Calculated properties

HSE06 gives monoclinic BeBaCl₄ (P2₁/m) a calculated E_gap of 7.25 eV.
r2SCAN+rVV10 shifted to the HSE06 gap gives orthorhombic UB₄H₁₆ (Cmcm) a zero-frequency electronic refractive index of 1.77, a high-frequency relative permittivity of 3.14, a refractive index at 589 nm of 1.82, a long-wavelength Δn of 0.042, a refractive-index anisotropy at 589 nm of 0.055 and an Abbe number of 19.
r2SCAN predicts that tetragonal Rh₂RuV (P4/mmm) (remark: metallic, and in good metals electrons carry most of the heat) has a ratio of bulk modulus to shear modulus of 1.72, a longitudinal sound velocity of 6.79 km/s, a transverse elastic wave velocity vt of 3.88 km/s, a mean acoustic wave velocity of 4.31 km/s, a Debye temperature θD of 540 K and a κL,min of 1.4 W/m·K.
r2SCAN predicts that RaSr2O3 (P-3m1) has an energy above the hull (EAH) of 43 meV atom⁻¹, a cohesive energy per atom of 5.05 eV per atom, a mass per unit volume of 6.50 g cm⁻³ and a spin-orbit-corrected formation energy per atom of -2.786 eV per atom.
r2SCAN gives orthorhombic AuYSrSi₃ (Fmmm) (remark: metallic, and in good metals electrons carry most of the heat) a ratio of bulk modulus to shear modulus of 1.53, a longitudinal sound velocity of 5.24 km/s, a transverse elastic wave velocity vt of 3.10 km/s, a mean acoustic wave velocity of 3.43 km/s, a Debye temperature θD of 368 K and a κL,min of 0.82 W/m·K.
r2SCAN+rVV10 predicts that In2SnTe2 (C2/m) has a solar-weighted absorptance of an optically thick sample of 39 %, a light transmittance τv of a 10 nm layer of 14 %, a spectral width of the hyperbolic regime of 0.00 eV and a mean interband ε″ (800–2500 nm) of 29.
r2SCAN+U predicts that rhombohedral CeLi₂KBr₆ (R3) has a net magnetization of 0.10 Bohr magnetons per atom.
r2SCAN predicts that orthorhombic AlPdCa (Imma) has an imaginary part of the interband dielectric function at 0.5 eV of 71, an imaginary part of the interband dielectric function at 0.75 eV of 56, an imaginary part of the interband dielectric function at 1 eV of 27, an imaginary part of the interband dielectric function at 1.25 eV of 19, an imaginary part of the interband dielectric function at 1.5 eV of 15 and an imaginary part of the interband dielectric function at 2 eV of 12.
r2SCAN gives full-Heusler GaHfCo₂ a real part of the dielectric constant at a wavelength of 633 nm of 9.8 and an imaginary part of the dielectric function at 633 nm of 18.
r2SCAN gives cubic Cs₃Re₄O₁₆P₃ (P-43m) a volume magnetization μ0M of 0.051 T.
r2SCAN predicts that tetragonal Mg₂TlKF₆ (P4/mmm) has a bulk elastic modulus of 79 GPa.
r2SCAN predicts that MgSO3 (R-3) has a bulk elastic modulus of 79 GPa.
r2SCAN predicts that MgRh4Ir (C2/m) has a number of electrons in occupied 4d states per Rh atom of 8.3, a centre of gravity of the occupied Rh 4d states with respect to the Fermi energy of -2.79 eV, a number of electrons in occupied 5d states per Ir atom of 7.8 and a centre of gravity of the occupied Ir 5d states with respect to the Fermi energy of -3.53 eV.
r2SCAN predicts that orthorhombic HfAlCuS₄ (Imma) has a volume per atom of 18.8 Å³/atom.
r2SCAN predicts that Sc3Au2Ga3 (Cmcm) has a number of electrons in occupied 4p states per Ga atom of 2.7 and a centre of gravity of the occupied Ga 4p states with respect to the Fermi energy of -2.76 eV.
r2SCAN+rVV10 predicts that monoclinic C₁₁H₁₁ClN₂O (P2₁) has a volume per atom of 9.5 Å³/atom.
r2SCAN+rVV10 predicts that C15H12N2O4S (P-1) has a number of electrons in occupied 2p states per N atom of 3.5, a centroid of the occupied N 2p PDOS (E_VBM = 0) of -5.50 eV, a number of electrons in occupied 3p states per S atom of 3.7 and a centroid of the occupied S 3p PDOS (E_VBM = 0) of -4.37 eV.
r2SCAN gives orthorhombic Al₃Y₂Si (Pmm2) a number of electrons in occupied 4d states per Y atom of 2.2, a centre of gravity of the occupied Y 4d states with respect to the Fermi energy of -2.07 eV, a number of electrons in occupied 3p states per Al atom of 2.3, a centre of gravity of the occupied Al 3p states with respect to the Fermi energy of -2.94 eV, a number of electrons in occupied 3p states per Si atom of 3.1 and a centre of gravity of the occupied Si 3p states with respect to the Fermi energy of -3.28 eV.
r2SCAN predicts that monoclinic PtNi₂ (Pm) has a volume magnetization μ0M of 0.63 T and a DOS spin polarization at EF of -74 %.
r2SCAN+U predicts that monoclinic Fe₂ZnCuBa₂F₁₄ (C2/c) has a volume per atom of 13.1 Å³/atom.
r2SCAN predicts that trigonal HgLaNaF₆ (P3) has a La quadrupolar coupling constant CQ (absolute value) of 13.9 MHz and a highest ν_NQR(La) of 2.98 MHz.
r2SCAN gives monoclinic K₂CuSe₂O₆ (C2/m) an energy separation to the next valence band of the same spin of 0.10 eV.
r2SCAN gives monoclinic NpNaF₅ (C2/c) an absolute value of the spin moment μS at the Np site (SOC included) of 2.40 Bohr magnetons and a net spin moment with SOC of 2.87 μB per formula unit.
r2SCAN gives orthorhombic Ga₅Rh₆Ta (Cmmm) a real part of the dielectric constant at a wavelength of 633 nm of 8.8 and an imaginary part of the dielectric function at 633 nm of 17.